When ReW3Se8 (P-6m2) (uniaxial [11-20] strain of +1.6%) is calculated with PBE+D3(BJ), the computed band gap Eg is 0.00 eV. When ordered Mg0.25Cd0.75S0.5Se0.5 (Cm) is calculated with DFT-PBEsol, the computed band gap Eg is 1.10 eV.